Simulation summary

gaseous AlH(nBu), name: butylhydridoaluminium / CCSD(T)//ωB97X-D3(BJ) (remark: not checked against measurements) / ionization energy without geometry relaxation 6.97 eV / vertical first electron affinity 0.59 eV / adiabatic EA 1.05 eV / VDE of the anion 1.31 eV
gaseous SnCp(OH), name: (cyclopentadienyl)(hydroxo)tin / r2SCAN-D4//ωB97X-D3(BJ) (remark: not checked against measurements) / ionization energy without geometry relaxation 8.42 eV / adiabatic ionization energy 7.99 eV / vertical first electron affinity 0.11 eV / adiabatic EA with rearrangement of the anion 0.59 eV / vertical detachment energy of the rearranged anion 1.29 eV
gaseous PbS2, name: lead disulfide / PBE0-D3(BJ)//ωB97X-D3(BJ) (remark: not checked against measurements) / ionization energy without geometry relaxation 9.32 eV / adiabatic ionization energy 9.33 eV / vertical first electron affinity 1.25 eV / adiabatic EA 2.44 eV / VDE of the anion 3.16 eV
gaseous W(CO)4(PF3), name: tetracarbonyl(trifluorophosphine)tungsten / r2SCAN-D4//ωB97X-D3(BJ) (remark: not checked against measurements) / ionization energy without geometry relaxation 8.63 eV / adiabatic ionization energy 8.48 eV / vertical first electron affinity 2.15 eV / adiabatic EA 2.46 eV / VDE of the anion 2.66 eV